Relaxed structures from a DFT study of interstitial O near the interface of amorphous HfO2 on amorphous InGa3Zn2O8

They can include metastable forms and reference structures, such as a clean host or a free molecule. Learned potentials proposed many of the starting structures, and made any amorphous part.

A periodic cell (Ga30Hf40In10O161Zn20), relaxed in r2SCAN:
261
Lattice="11 0 0 0 11 0 0 0 25.96" pbc="T T T"
O 6.342 8.35 0.004
Ga 0.909 4.824 0.2
O 0.66 1.3 0.353
Ga 1.842 9.326 0.545
O 4.545 5.723 0.737
O 4.292 10.968 0.651
O 0.614 7.979 0.786
O 10.297 5.803 0.949
O 3.485 8.439 0.903
Zn 4.779 1.867 0.989
In 9.748 2.428 1.083
O 7.705 9.939 1.338
Zn 7.294 0.837 1.725
O 1.856 5.472 1.697
O 7.197 5.849 1.717
Zn 7.098 7.948 1.801
In 9.794 9.807 1.836
O 1.04 10.329 1.922
Ga 1.408 1.267 2.116
O 6.233 2.6 2.137
Zn 5.726 4.556 2.091
Ga 4.51 9.755 2.089
O 3.164 1.999 2.171
Ga 0.523 6.745 2.272
O 9.068 7.762 2.326
O 0.594 3.006 2.368
O 9.351 0.853 2.466
Ga 8.911 5.585 2.533
In 3.48 6.745 2.461
O 8.903 3.7 2.553
Zn 2.653 3.808 2.711
O 5.235 8.06 2.862
O 5.768 0.039 2.974
O 1.715 7.84 3.151
O 4.25 4.883 3.383
O 3.345 10.144 3.47
Zn 7.566 2.834 3.634
O 10.6 5.77 3.561
Zn 4.051 0.984 3.707
Ga 1.506 9.647 3.731
Ga 0.17 4.039 3.876
O 1.173 0.735 4.05
O 10.299 9.632 3.984
O 8.176 6.038 4.284
In 10.076 0.782 4.505
In 9.059 7.937 4.487
Ga 6.738 10.634 4.465
O 1.9 4.235 4.563
Ga 5.438 7.877 4.719
O 7.098 8.87 4.681
O 7.996 0.976 4.915
O 3.449 6.879 4.874
O 10.238 2.944 5.021
O 6.596 3.55 5.085
O 3.671 1.981 5.242
Ga 3.458 5.035 5.167
Ga 7.2 5.183 5.538
O 1.604 9.301 5.588
O 5.869 6.418 5.707
O 5.84 0.22 5.96
In 1.888 1.273 6.003
Ga 2.734 8.002 6.123
Zn 5.048 2.902 6.151
O 4.551 8.676 6.34
O 10.8 0.325 6.536
O 9.708 7.895 6.453
Zn 10.998 9.305 6.675
Ga 7.416 1.11 6.755
Ga 10.413 3.387 6.796
O 4.06 4.52 6.849
Ga 4.708 10.37 7.109
O 1.037 2.667 7.309
O 10.475 5.138 7.274
O 7.881 5.195 7.275
O 3.006 0.033 7.372
Zn 5.611 7.189 7.417
O 9.042 2.303 7.534
O 6.257 2.312 7.56
Ga 9.06 6.628 7.624
O 1.99 7.412 7.696
O 8.274 10.738 7.734
Ga 9.894 0.602 8.181
O 7.347 7.642 8.214
Zn 0.866 5.876 8.257
In 7.65 3.594 8.645
O 0.35 9.818 8.633
O 5.737 10.412 8.617
Ga 4.154 4.658 8.786
Ga 7.394 9.416 8.824
O 4.494 6.635 8.895
Ga 2.147 10.357 8.871
Zn 1.712 2.642 9.042
Zn 5.363 1.554 9.184
O 3.718 2.884 9.198
O 10.16 6.904 9.196
Ga 2.777 7.397 9.448
O 3.419 9.173 9.495
O 5.972 4.594 9.625
O 2.308 5.479 9.584
O 1.909 0.786 9.949
O 9.89 0.991 9.989
O 7.11 2.025 10.03
Ga 10.675 8.719 10.017
O 8.878 9.285 10.064
In 6.233 6.623 10.222
O 8.792 4.17 10.425
O 6.34 8.82 10.487
O 1.302 7.898 10.623
Ga 4.776 9.88 10.639
Ga 9.496 5.883 10.656
O 4.715 0.7 10.777
O 1.048 3.166 10.752
Ga 8.295 0.977 10.95
Zn 0.519 0.476 11.197
O 8.075 6.846 11.18
In 3.228 2.023 11.308
Ga 1.756 4.839 11.36
Zn 7.062 3.506 11.462
O 10.938 5.392 11.64
Ga 7.891 8.758 11.636
O 3.411 4.046 11.772
O 10.947 9.62 11.848
O 5.019 6.639 11.918
In 10.139 3.224 12.039
O 7.855 10.65 12.158
O 4.336 9.368 12.351
O 8.155 2.133 12.461
Ga 1.04 8.12 12.538
Ga 4.63 5.037 12.638
O 10.658 1.267 12.717
O 2.043 6.354 12.821
O 2.328 0.97 12.859
O 6.107 4.006 12.988
Zn 9.736 10.551 13.11
Zn 5.573 8.104 13.155
O 0.972 3.684 13.344
O 5.071 1.263 13.412
O 10.471 7.424 13.381
O 7.487 8.28 13.36
Zn 3.536 10.575 13.515
O 9.421 4.495 13.661
Hf 0.191 5.561 13.842
Hf 7.097 1.04 13.992
O 1.946 8.609 14.144
Hf 1.124 1.889 14.205
Zn 8.821 7.38 14.445
O 4.329 5.254 14.479
Hf 3.137 6.94 14.693
O 8.661 10.933 14.704
O 5.096 1.909 14.759
O 4.903 7.965 14.973
Hf 5.886 4.001 15.085
O 10.319 2.401 15.229
O 7.581 2.613 15.167
O 0.444 0.056 15.291
O 1.644 5.695 15.319
O 6.104 10.612 15.345
O 3.165 10.617 15.402
O 7.265 5.288 15.634
O 2.316 2.511 15.651
Hf 9.117 4.046 15.675
O 10.12 5.866 15.667
Hf 9.738 0.747 16.138
O 8.065 7.962 16.115
Hf 1.521 9.506 16.104
Hf 6.231 8.789 16.341
Hf 4.614 0.525 16.435
O 2.669 7.675 16.601
O 10.997 8.109 16.723
O 5.43 3.908 17.041
Hf 0.72 6.213 17.04
O 0.101 3.958 17.082
Hf 1.936 3.082 17.442
O 8.477 4.271 17.624
O 5.519 7.247 17.584
O 4.848 9.805 17.625
O 10.12 10.339 17.575
O 6.106 1.195 17.693
Hf 6.87 5.631 17.773
Hf 9.152 8.473 17.787
O 3.582 1.814 17.935
O 9.442 1.793 17.893
O 2.245 10.082 17.86
O 2.3 4.997 18.012
O 7.46 9.643 17.98
Hf 3.672 8.112 18.393
O 1.027 1.639 18.571
O 8.252 6.823 18.677
Hf 5.377 2.826 18.812
Hf 10.031 3.626 18.829
O 10.776 5.756 18.864
O 1.682 7.577 19.038
Hf 6.595 0.008 19.326
Hf 10.21 0.444 19.26
Hf 2.749 0.418 19.373
O 6.093 4.77 19.403
O 10.139 8.392 19.6
O 3.871 6.505 19.691
O 7.024 2.108 19.858
Hf 1.817 5.674 19.92
O 4.736 0.914 20.021
O 3.437 9.441 20.055
O 0.85 3.862 20.171
O 8.858 4.509 20.203
O 0.87 10.72 20.211
O 8.495 10.822 20.183
O 4.235 3.42 20.417
Hf 9.485 6.456 20.426
O 9.925 2.111 20.477
Hf 0.935 8.735 20.58
O 6.249 9.753 20.98
O 2.419 1.596 21.121
Hf 4.781 5.312 21.14
Hf 7.709 3.258 21.347
O 0.421 6.733 21.295
O 8.117 7.657 21.339
Hf 0.632 2.356 21.514
O 2.697 5.559 21.739
Hf 8.196 9.599 21.849
Hf 4.449 9.019 21.856
Hf 4.274 1.992 21.995
O 6.665 4.876 21.975
O 5.362 7.158 22.02
O 10.342 9.45 21.976
O 2.35 8.393 22.115
O 9.151 5.619 22.428
O 6.282 2.122 22.521
O 4.262 10.937 22.514
O 4.282 3.949 22.892
Hf 7.282 6.638 22.94
O 8.747 2.791 23.01
O 0.516 3.508 23.111
Hf 1.683 6.727 23.083
O 0.476 0.939 23.207
O 7.294 8.664 23.523
O 8.741 10.738 23.526
Hf 10.743 10.153 23.784
Hf 9.668 4.396 23.928
O 3.204 1.691 24.016
O 0.372 8.178 23.965
O 4.327 8.895 24.011
Hf 7.136 2.168 24.429
O 3.156 6.335 24.399
O 0.36 5.771 24.523
O 5.843 5.93 24.471
Hf 3.953 10.834 24.546
O 6.1 0.272 24.685
Hf 1.303 2.172 24.652
O 8.561 6.452 24.702
Hf 4.183 4.454 24.775
O 1.933 10.255 24.931
O 8.068 3.874 25.139
Hf 7.54 9.943 25.169
O 5.448 2.971 25.403
Hf 10.236 7.338 25.399
Hf 4.681 7.43 25.363
O 10.72 3.471 25.527
O 2.37 3.807 25.469
O 9.656 9.387 25.543
Zn 7.231 5.455 25.825
O 8.234 1.22 25.894

A periodic cell (Ga30Hf40In10O161Zn20), relaxed in r2SCAN:
261
Lattice="11 0 0 0 11 0 0 0 25.96" pbc="T T T"
O 6.33 8.363 0.008
Ga 0.897 4.829 0.202
O 0.653 1.31 0.349
Ga 1.835 9.332 0.543
O 4.536 5.731 0.745
O 4.287 10.978 0.66
O 0.593 8 0.798
O 3.477 8.445 0.911
Zn 4.775 1.877 0.987
O 10.29 5.809 0.953
In 9.739 2.434 1.071
O 7.7 9.948 1.341
Zn 7.287 0.843 1.717
O 1.849 5.491 1.694
O 7.192 5.856 1.715
Zn 7.097 7.956 1.795
In 9.794 9.813 1.823
O 1.043 10.345 1.918
Ga 1.406 1.281 2.107
O 6.23 2.608 2.134
Zn 5.72 4.564 2.089
Ga 4.511 9.763 2.09
O 3.162 2.013 2.174
Ga 0.516 6.758 2.273
O 9.066 7.771 2.322
O 0.595 3.022 2.354
O 9.353 0.858 2.456
O 8.903 3.709 2.544
Ga 8.906 5.594 2.526
In 3.475 6.763 2.458
Zn 2.646 3.825 2.696
O 5.243 8.07 2.86
O 5.765 0.049 2.98
O 1.703 7.851 3.163
O 4.242 4.896 3.38
O 3.344 10.149 3.47
Zn 7.571 2.835 3.62
O 10.593 5.782 3.562
Zn 4.04 0.992 3.704
Ga 1.501 9.662 3.721
Ga 0.165 4.049 3.862
O 1.173 0.751 4.046
O 10.312 9.64 3.973
O 8.172 6.052 4.278
In 10.08 0.788 4.487
In 9.077 7.943 4.479
Ga 6.749 10.641 4.458
O 1.893 4.252 4.552
Ga 5.459 7.88 4.711
O 7.114 8.88 4.686
O 8.001 0.994 4.897
O 3.456 6.909 4.86
O 10.219 2.95 4.995
O 6.583 3.557 5.061
Ga 3.441 5.067 5.148
O 3.664 1.946 5.27
Ga 7.2 5.183 5.524
O 1.635 9.359 5.59
O 5.871 6.418 5.705
O 5.862 0.235 5.962
In 1.886 1.22 6.022
Zn 5.029 2.937 6.117
Ga 2.758 8.043 6.106
O 4.574 8.69 6.328
O 9.758 7.892 6.436
O 10.802 0.317 6.53
Ga 7.422 1.145 6.733
Zn 0.034 9.304 6.689
Ga 10.406 3.399 6.762
O 4.047 4.557 6.824
Ga 4.739 10.382 7.096
O 10.52 5.149 7.22
O 7.929 5.157 7.241
O 1.009 2.645 7.288
O 3.047 0.026 7.423
Zn 5.639 7.2 7.414
O 6.25 2.346 7.532
O 9.029 2.319 7.511
Ga 9.095 6.606 7.584
O 2.026 7.448 7.686
O 8.278 10.752 7.694
Ga 9.881 0.633 8.147
O 7.409 7.609 8.129
Zn 0.893 5.901 8.22
O 0.422 9.793 8.632
O 5.784 10.282 8.597
In 7.645 3.61 8.652
Ga 7.48 9.358 8.741
Ga 4.115 4.72 8.752
O 4.506 6.69 8.898
Ga 2.196 10.382 8.935
Zn 1.652 2.693 9.024
Zn 5.275 1.783 9.134
O 3.64 2.968 9.153
O 10.193 6.861 9.17
Ga 2.794 7.424 9.441
O 5.94 4.621 9.572
O 2.322 5.506 9.561
O 3.418 9.193 9.667
O 1.815 0.83 9.939
O 9.837 0.996 9.954
O 7.05 2.057 10.032
Ga 10.713 8.677 9.972
O 8.927 9.233 9.98
In 6.206 6.6 10.265
O 8.809 4.135 10.427
O 6.399 8.751 10.45
Ga 4.971 9.98 10.428
O 4.542 0.739 10.51
Ga 9.519 5.844 10.63
O 1.315 7.856 10.613
O 1.059 3.197 10.764
Ga 8.243 0.988 10.928
Zn 0.407 0.419 11.125
O 8.089 6.803 11.135
In 3.128 2.032 11.291
Ga 1.775 4.876 11.357
Zn 7.106 3.499 11.523
Ga 7.97 8.723 11.571
O 3.435 4.067 11.742
O 10.95 5.415 11.654
O 10.92 9.577 11.809
O 5.018 6.732 12.008
In 10.144 3.19 12.072
O 7.894 10.594 12.073
O 4.952 9.783 12.418
O 8.139 2.082 12.46
Ga 1.067 8.104 12.505
O 10.704 1.237 12.701
Ga 4.608 5.073 12.67
O 2.075 6.321 12.818
O 2.42 0.964 12.923
O 5.198 0.13 13.029
O 6.066 4.012 12.976
Zn 9.711 10.549 13.089
Zn 5.804 8.046 13.277
O 7.689 8.261 13.328
O 0.994 3.658 13.359
O 10.603 7.455 13.494
O 9.426 4.483 13.637
Zn 3.323 10.4 13.643
Hf 0.21 5.534 13.85
O 2.187 8.71 13.912
Hf 6.949 0.891 13.997
Hf 1.143 1.864 14.226
O 4.33 5.262 14.51
Zn 8.922 7.388 14.542
Hf 3.177 6.956 14.696
O 8.621 10.927 14.663
O 5.177 1.908 14.853
O 4.93 8.014 14.968
O 7.592 2.563 15.134
Hf 5.842 3.864 15.101
O 10.332 2.391 15.221
O 0.436 0.036 15.267
O 1.655 5.735 15.32
O 6.15 10.604 15.487
Hf 9.042 4.016 15.642
O 7.245 5.21 15.634
O 3.162 10.559 15.575
O 2.343 2.459 15.685
O 10.099 5.839 15.653
Hf 9.701 0.748 16.1
O 8.011 7.947 16.143
Hf 1.47 9.534 16.248
Hf 4.62 0.695 16.361
Hf 6.195 8.816 16.476
O 2.673 7.746 16.575
O 10.974 8.064 16.719
Hf 0.693 6.168 17.046
O 5.422 3.945 17.087
O 0.109 3.956 17.085
Hf 1.93 3.073 17.466
O 10.16 10.325 17.525
O 8.475 4.258 17.625
O 5.473 7.215 17.605
O 6.071 1.208 17.722
Hf 6.85 5.602 17.751
Hf 9.148 8.454 17.793
O 4.853 9.814 17.797
O 9.426 1.771 17.869
O 3.568 1.824 17.977
O 2.294 5 18.015
O 7.482 9.644 18.008
O 2.134 10.048 17.978
Hf 3.656 8.117 18.425
O 1.013 1.636 18.578
O 8.248 6.811 18.674
Hf 5.364 2.841 18.842
Hf 10.016 3.612 18.82
O 10.764 5.745 18.874
O 1.669 7.559 19.036
Hf 10.178 0.421 19.243
Hf 6.532 10.989 19.324
Hf 2.74 0.436 19.414
O 6.108 4.769 19.434
O 10.143 8.411 19.593
O 3.859 6.514 19.721
O 7 2.1 19.873
Hf 1.804 5.666 19.935
O 4.71 0.923 20.065
O 3.355 9.441 20.108
O 0.843 3.849 20.172
O 8.866 4.505 20.215
O 8.464 10.816 20.175
O 0.826 10.758 20.261
O 9.902 2.098 20.449
O 4.212 3.435 20.434
Hf 9.476 6.461 20.427
Hf 0.953 8.754 20.575
O 6.214 9.745 20.991
O 2.405 1.603 21.138
Hf 4.774 5.32 21.159
Hf 7.688 3.269 21.338
O 0.417 6.747 21.29
O 8.098 7.662 21.332
Hf 0.6 2.331 21.503
O 2.681 5.56 21.755
Hf 8.179 9.605 21.842
Hf 4.426 9.023 21.881
Hf 4.261 2.002 22.012
O 6.659 4.886 21.995
O 5.345 7.164 22.043
O 10.322 9.438 21.98
O 2.327 8.4 22.149
O 9.149 5.641 22.433
O 6.265 2.131 22.53
O 4.245 10.945 22.53
O 4.275 3.962 22.904
Hf 7.274 6.65 22.944
O 8.736 2.796 22.996
O 0.495 3.501 23.098
Hf 1.666 6.729 23.09
O 0.463 0.937 23.21
O 7.28 8.673 23.525
O 8.725 10.746 23.521
Hf 10.724 10.152 23.777
Hf 9.662 4.396 23.915
O 3.194 1.704 24.027
O 0.358 8.181 23.977
O 4.316 8.906 24.026
Hf 7.127 2.176 24.426
O 3.142 6.344 24.41
O 0.346 5.773 24.526
O 5.833 5.937 24.481
Hf 1.289 2.181 24.644
Hf 3.941 10.846 24.557
O 6.09 0.284 24.692
O 8.544 6.468 24.708
Hf 4.171 4.464 24.785
O 1.929 10.262 24.934
O 8.065 3.879 25.132
Hf 7.529 9.95 25.166
O 5.443 2.982 25.408
Hf 10.221 7.341 25.404
Hf 4.674 7.435 25.365
O 10.71 3.479 25.52
O 2.357 3.814 25.474
O 9.64 9.394 25.54
Zn 7.225 5.454 25.823
O 8.229 1.228 25.891

A periodic cell (Ga30Hf40In10O161Zn20, charge -2), relaxed in r2SCAN:
261
Lattice="11 0 0 0 11 0 0 0 25.96" pbc="T T T"
O 6.332 8.341 0.017
Ga 0.867 4.836 0.197
O 0.628 1.307 0.341
Ga 1.819 9.305 0.562
O 4.429 5.819 0.665
O 4.389 10.98 0.664
O 0.612 7.933 0.771
O 3.484 8.473 0.908
Zn 4.81 1.902 1.012
O 10.261 5.799 0.97
In 9.721 2.408 1.085
O 7.648 9.958 1.341
O 1.828 5.429 1.709
Zn 7.251 0.792 1.784
O 7.12 5.735 1.791
Zn 7.037 7.904 1.828
In 9.726 9.809 1.837
O 0.939 10.309 1.897
Ga 1.391 1.227 2.11
O 3.143 1.984 2.135
Ga 4.514 9.733 2.104
O 6.315 2.468 2.199
Ga 0.539 6.715 2.283
O 9.001 7.753 2.285
O 0.57 2.954 2.376
O 9.309 0.861 2.521
Ga 8.9 5.6 2.522
In 3.52 6.683 2.482
O 8.964 3.701 2.614
Zn 2.594 3.769 2.714
Zn 5.946 4.365 2.678
O 5.233 8.031 2.907
O 1.745 7.818 3.117
O 5.726 10.975 3.122
O 3.232 10.19 3.329
O 4.192 4.794 3.398
O 10.593 5.766 3.579
Zn 4.016 0.961 3.675
Zn 7.8 2.647 3.749
Ga 1.467 9.605 3.706
Ga 0.1 3.994 3.87
O 10.284 9.587 3.947
O 1.169 0.689 4.061
O 8.151 6.09 4.249
In 9.068 7.938 4.51
In 10.1 0.702 4.551
O 1.834 4.136 4.585
O 6.484 3.695 4.732
O 7.155 8.908 4.683
Ga 6.665 10.656 4.653
Ga 5.498 7.934 4.791
O 3.38 6.734 4.902
O 8.016 0.981 4.997
O 10.227 2.874 5.053
O 3.685 1.935 5.231
Ga 3.374 4.931 5.221
Ga 7.206 5.186 5.495
O 1.546 9.226 5.551
O 5.911 6.451 5.788
O 4.393 8.936 5.913
In 1.979 1.041 6.032
Zn 5.138 2.835 6.037
Ga 2.789 8.007 6.068
O 5.914 0.293 6.209
O 10.81 0.187 6.54
O 9.727 7.835 6.497
Ga 10.568 3.255 6.827
Zn 0.072 9.195 6.779
Ga 7.544 1.094 6.902
O 4.077 4.382 6.875
O 8.155 4.941 7.039
O 10.717 5.025 7.221
Ga 4.896 10.197 7.33
O 1.133 2.419 7.401
O 6.443 2.51 7.434
O 3.091 10.872 7.389
O 9.183 2.209 7.582
Ga 9.302 6.386 7.59
Zn 5.891 7.113 7.556
O 2.17 7.366 7.702
O 6.218 8.972 7.689
O 8.341 10.704 7.91
Ga 10.016 0.533 8.219
Zn 1.065 5.819 8.228
O 7.732 7.062 8.505
In 7.848 3.626 8.675
Ga 7.718 9.018 8.728
O 0.58 9.825 8.687
Ga 4.253 4.614 8.801
O 4.668 6.489 8.949
Zn 5.463 1.802 9.042
Ga 2.392 10.3 8.977
Zn 1.902 2.43 9.129
O 10.475 6.826 9.138
O 5.167 10.965 9.152
O 3.857 2.845 9.368
Ga 2.941 7.271 9.477
O 3.595 9.002 9.528
O 2.441 5.36 9.59
O 6.094 4.441 9.729
O 7.242 1.948 9.869
O 10.058 0.918 10.011
Ga 10.923 8.675 10.028
O 9.123 9.088 10.003
O 2.328 0.677 10.194
O 9.129 4.189 10.233
In 6.466 6.45 10.34
O 6.57 8.711 10.391
Ga 5.024 9.745 10.525
Ga 9.72 5.892 10.586
O 0.985 3.038 10.693
O 1.491 7.859 10.681
Ga 8.392 0.94 10.863
Zn 0.687 0.533 11.202
Ga 1.779 4.595 11.302
O 8.311 6.76 11.306
Zn 6.683 3.138 11.483
In 3.682 1.935 11.564
Ga 8.095 8.685 11.605
O 0.138 5.43 11.661
O 3.464 4.035 11.84
O 0.099 9.656 11.849
O 5.046 6.767 11.869
In 10.105 3.229 12.005
O 8.042 10.564 12.004
O 5.615 1.483 12.158
O 8.247 2.156 12.325
O 4.637 9.697 12.295
Ga 4.609 5.191 12.648
Ga 1.115 8.157 12.577
O 10.794 1.302 12.722
O 2.562 0.987 13.019
O 6.16 4.244 12.954
O 2.167 6.496 12.992
Zn 5.672 8.212 13.132
Zn 9.761 10.649 13.074
O 1.11 3.711 13.333
O 7.577 8.286 13.325
O 10.566 7.462 13.429
O 9.54 4.521 13.639
Zn 3.399 10.289 13.624
Hf 0.292 5.594 13.839
Hf 6.856 1.172 13.869
O 2.052 8.796 14.131
Hf 1.185 1.921 14.191
O 4.359 5.376 14.502
Zn 8.829 7.366 14.483
O 8.557 0.126 14.586
O 5.141 2.151 14.785
Hf 3.166 7.009 14.764
O 4.882 8.149 14.905
O 7.607 2.726 15.027
Hf 5.907 4.069 15.043
O 0.414 0.095 15.245
O 10.387 2.466 15.233
O 5.964 10.788 15.255
O 1.671 5.718 15.395
O 3.192 10.63 15.546
Hf 9.111 4.116 15.641
O 7.316 5.376 15.617
O 10.113 5.946 15.639
O 2.439 2.397 15.711
Hf 9.671 0.821 16.045
O 7.97 8.096 16.088
Hf 4.481 0.974 16.244
Hf 1.471 9.602 16.175
Hf 6.142 8.997 16.371
O 2.634 7.781 16.637
O 10.958 8.165 16.708
O 5.453 4.059 17.044
O 0.061 4.043 17.069
Hf 0.683 6.282 17.058
Hf 1.872 3.14 17.433
O 5.464 7.332 17.512
O 10.115 10.415 17.497
O 5.967 1.297 17.645
O 8.448 4.34 17.609
Hf 6.823 5.722 17.725
Hf 9.107 8.555 17.736
O 9.382 1.849 17.836
O 4.884 9.874 17.849
O 7.464 9.796 17.902
O 2.152 10.15 17.929
O 3.523 1.971 18.013
O 2.27 5.03 18.05
Hf 3.652 8.208 18.422
O 0.963 1.737 18.568
O 8.224 6.913 18.642
Hf 5.338 2.948 18.806
Hf 9.967 3.684 18.811
O 10.731 5.809 18.862
O 1.635 7.623 19.033
Hf 10.101 0.488 19.215
Hf 6.437 0.042 19.251
Hf 2.696 0.511 19.391
O 6.054 4.887 19.401
O 10.106 8.487 19.563
O 3.847 6.614 19.722
O 6.953 2.171 19.821
Hf 1.765 5.731 19.933
O 4.662 0.971 20.047
O 3.28 9.518 20.116
O 8.396 10.862 20.144
O 0.771 3.928 20.207
O 8.812 4.579 20.203
O 0.767 10.836 20.223
O 9.833 2.163 20.44
O 4.223 3.493 20.443
Hf 9.441 6.531 20.41
Hf 0.915 8.827 20.558
O 6.163 9.784 20.956
O 2.366 1.68 21.135
Hf 4.75 5.386 21.159
Hf 7.661 3.296 21.325
O 0.374 6.814 21.273
O 8.055 7.702 21.322
Hf 0.549 2.379 21.497
O 2.647 5.612 21.737
Hf 8.123 9.645 21.814
Hf 4.38 9.075 21.879
Hf 4.231 2.055 22.014
O 6.636 4.921 21.974
O 10.28 9.489 21.959
O 5.322 7.212 22.058
O 2.275 8.455 22.153
O 9.127 5.691 22.442
O 6.245 2.167 22.513
O 4.215 10.993 22.532
O 4.244 4.004 22.919
O 8.703 2.839 22.994
Hf 7.254 6.67 22.966
O 0.452 3.521 23.107
Hf 1.619 6.775 23.084
O 0.434 0.95 23.205
O 7.279 8.688 23.527
O 8.689 10.768 23.512
Hf 10.671 10.174 23.77
Hf 9.613 4.436 23.943
O 3.163 1.723 24.037
O 0.281 8.2 23.97
O 4.304 8.956 24.011
Hf 7.113 2.182 24.427
O 3.115 6.393 24.352
O 0.307 5.796 24.534
O 5.819 5.947 24.474
O 6.086 0.302 24.65
Hf 1.258 2.196 24.641
Hf 3.927 10.874 24.579
O 8.504 6.425 24.75
Hf 4.147 4.5 24.82
O 1.935 10.264 24.968
O 8.033 3.876 25.16
Hf 7.496 9.965 25.176
O 5.425 2.998 25.413
Hf 10.171 7.353 25.427
Hf 4.643 7.458 25.36
O 10.673 3.485 25.529
O 2.32 3.838 25.45
O 9.604 9.403 25.552
O 8.223 1.219 25.883
Zn 7.109 5.399 25.888
